With WC, we obtain for Cl substituting for O (4-fold site) in MgCuVO4 in Cmcm (1 in 16) (remark: doubtful: it includes the strain energy of another functional's geometry) a substitution energy E_sub of 2.9 eV. With GGA-PBEsol, we obtain for Ge substituting for Sn (site 2 of 3) in La2Pt3AgSn4 in P-4m2 (1 in 16) a DOS near EF (about ±0.4 eV) of 0.463 states/eV per atom. With PBEsol+D3(BJ), we obtain for triclinic Pb2AuI7 in P-1, triclinic (remark: doubtful) a harmonic average of the effective mass of holes over crystal directions of 1.534 m_0. With r2SCAN+SOC, we obtain for monoclinic Ta3Nb8 in C2/m, monoclinic a DOS near EF (about ±0.4 eV) of 1.356 states/eV per atom. Calculations on ZnSe in Pmmn with HSE06 yield a calculated smallest valence-to-conduction band gap at the same k-point of 2.356 eV. In experiments on ZnSe (F-43m), the band gap is 2.7 eV (bulk). With r²SCAN, we obtain for In6Al3GaP4As6 in Pm a conduction-band effective mass of 0.08 m_0. Calculations on a neutral Y vacancy (6-fold site) in Y7CoI12 in R-3 (40-atom cell) with HSE06 yield a calculated largest energy gap near the Fermi level of 0.730 eV, a net μ_spin per cell of 3 μ_B and a max. atomic spin moment ms of 1.286 μ_B. Calculations on a (1 0 0)-oriented orthorhombic Sc3Ir2Cu surface in Cmmm, orthorhombic (9.1 Å film) with r2SCAN+SOC yield a vacuum work function of 3.7 eV. Calculations on hexagonal LuLi4Ag in P6/mmm, hexagonal with r²SCAN (remark: doubtful: the cell and its end members may not have kept one structure) yield a mixing energy relative to LuAg5 and LuLi5 in the C2/m structure of -47.76 meV atom⁻¹. Calculations on a (1 0 0)-oriented monoclinic ZrPd6Au2 surface in C2/m, monoclinic (4.2 Å film) with SevenNet-0 (machine-learned potential) yield a surface energy σ of 1.3 J m-2. Calculations on Pb substituting for Si in Pd4SiP in Fddd (1 in 4) with r²SCAN yield a DOS near EF (about ±0.4 eV) of 0.484 states/eV per atom. Calculations on a Re_Sc center in B1 scandium monoselenide (1 in 16) with SOGGA11 yield a DOS near EF (about ±0.4 eV) of 0.593 states/eV per atom. With mTASK, we obtain for the (110) surface of SnSSe in F-43m (9.4 Å film) an IP of 5.8 eV. Calculations on hexagonal Fe6AlGaB in P-6, hexagonal with PBEsol+DMFT yield a largest local d moment surviving at long times in the paramagnet of 1.633 μ_B and a largest instantaneous d-electron local moment of 2.218 μ_B. With HSE06, we obtain for orthorhombic LaCuHf2N4 in Cmcm, orthorhombic a bulk modulus K of 203 GPa. Calculations on a Pt_Pd center in monoclinic Y3Ir2Pd in C2/m, monoclinic (1 in 4) with HSE06 yield a substitution energy E_sub of -0.5 eV.